First-principles data

revTPSS run on rutile zinc difluoride finished: bulk modulus K = 108 GPa; vs experiment: bulk modulus 110.54 GPa (rutile, 298 K, adiabatic, Hill average of single-crystal constants, ultrasonic pulse)
HSEsol run on titanium tin carbide MAX phase finished: bulk modulus K = 158 GPa; vs experiment: bulk modulus 152 GPa (MAX phase)